At the r2SCAN+rVV10 on rescaled rev-vdW-DF2 geometries level, outdiffusion of atomic hydrogen at the aluminum/rhodium-terminated RhAl(110) surface (the most weakly bound atom of an adsorbed layer of 10.6 H atoms/nm² (8 per cell), with the others left on the surface, from its most stable site 2.15 to 4.3 Å deep to that up to 2.15 Å deep) (remark: not checked against measurements; not the effective barrier, as the route passes a lower minimum that would trap the atom) shows an ETS − EIS without zero-point energy of 0.18 eV.
According to BEEF-vdW on rescaled rev-vdW-DF2 geometries, outward H diffusion at the Ni-terminated (100) surface of δ-Ni2Si (axes b < a < c, the most weakly bound atom of an adsorbed layer of 9.6 H atoms/nm² (5 per cell), with the others left on the surface, from its most stable site 2.15 to 4.3 Å deep to that up to 2.15 Å deep) (remark: not checked against measurements; not the effective barrier, as the route passes a lower minimum that would trap the atom) has an ETS − EIS without zero-point energy of 0.38 eV.
According to r2SCAN+rVV10 on rescaled rev-vdW-DF2 geometries, inward diffusion of H at the TiN(100) surface (the most weakly bound atom of an adsorbed layer of 9.8 H atoms/nm² (7 per cell), with the others left on the surface, from its most stable site up to 2.15 Å deep to that 2.15 to 4.3 Å deep) (remark: not checked against measurements; metastable, as a structure with two adatoms bonded lies lower; not the effective barrier, as the route passes a lower minimum that would trap the atom) has an ETS − EIS without zero-point energy of 1.62 eV.
According to r2SCAN+rVV10 on rescaled rev-vdW-DF2 geometries, outward diffusion of P at the Al-terminated RuAl(100) surface (1.4 P atoms/nm², from its most stable site 2.15 to 4.3 Å deep to that on the surface) (remark: not checked against measurements; metastable, as a structure with a displaced host atom lies over 1 eV lower; the saddle leads to a state with a displaced host atom; not the effective barrier, as the route passes a lower minimum that would trap the atom) has an ETS − EIS without zero-point energy of 0.14 eV.
According to rev-vdW-DF2, Cl migration toward the Si-terminated (111) face of NiSi2 from below (2.0 Cl atoms/nm², from its most stable site up to 2.58 Å deep to that on the surface) (remark: not checked against measurements; a host atom moved far off its site; metastable, as a structure with a displaced host atom lies over 1 eV lower; a lower route may have been missed; the saddle leads to a state with a displaced host atom; not the effective barrier, as the route passes a lower minimum that would trap the atom) has an ETS − EIS without zero-point energy of 0.01 eV.
At the RPBE on rescaled rev-vdW-DF2 geometries level, P diffusion into the Si-terminated CoSi2(111) surface (2.0 P atoms/nm², from its most stable site up to 2.58 Å deep to that 2.58 to 5.16 Å deep) (remark: not checked against measurements; the thin clean slab is slightly more stable with its upper planes slid; metastable, as a structure with a displaced host atom lies over 1 eV lower; a whole plane shifted sideways, so it may depend on the slab's size; a lower minimum on the outer side makes the barrier from there higher; the saddle leads to a state with a displaced host atom; not the effective barrier, as the route passes a lower minimum that would trap the atom) shows an ETS − EIS without zero-point energy of 0.59 eV.
According to BEEF-vdW on rescaled rev-vdW-DF2 geometries, P out-diffusion at the Mo(110) surface (1.8 P atoms/nm², from its most stable site up to 2.15 Å deep to that on the surface) (remark: not checked against measurements; metastable, as a structure with a displaced host atom lies over 1 eV lower; the saddle leads to a state with a displaced host atom; not the effective barrier, as the route passes a lower minimum that would trap the atom) has an ETS − EIS without zero-point energy of 0.00 eV.
According to RPBE on rescaled rev-vdW-DF2 geometries, inward diffusion of O at the ferromagnetic Ni(111) surface (the most weakly bound atom of an adsorbed layer of 4.2 O atoms/nm² (2 per cell), with the others left on the surface, from its most stable site up to 2.15 Å deep to that 2.15 to 4.3 Å deep) (remark: not checked against measurements; not the effective barrier, as the route passes a lower minimum that would trap the atom) has an ETS − EIS without zero-point energy of 1.15 eV.
At the RPBE on rescaled rev-vdW-DF2 geometries level, Cl out-diffusion at the Ti(0001) surface (1.9 Cl atoms/nm², from its most stable site 2.15 to 4.3 Å deep to that up to 2.15 Å deep) (remark: not checked against measurements; magnetic, but relaxed without spin; a whole plane shifted sideways, so it may depend on the slab's size; not the effective barrier, as the route passes a lower minimum that would trap the atom) shows an ETS − EIS without zero-point energy of 1.69 eV.
At the rev-vdW-DF2 level, outward diffusion of P at the Ru(10-10) surface (1.4 P atoms/nm², from its most stable site 2.15 to 4.3 Å deep to that on the surface) (remark: not checked against measurements; metastable, as a structure with a displaced host atom lies over 1 eV lower; the saddle leads to a state with a displaced host atom; not the effective barrier, as the route passes a lower minimum that would trap the atom) shows an ETS − EIS without zero-point energy of 0.00 eV.
At the rev-vdW-DF2 level, diffusion of subsurface O toward the Si-terminated tetragonal MoSi2(112) surface (the most weakly bound atom of an adsorbed layer of 4.8 O atoms/nm² (4 per cell), with the others left on the surface, from its most stable site up to 2.15 Å deep to that on the surface) (remark: not checked against measurements; a lower route may have been missed; not the effective barrier, as the route passes a lower minimum that would trap the atom) shows an ETS − EIS without zero-point energy of 0.35 eV.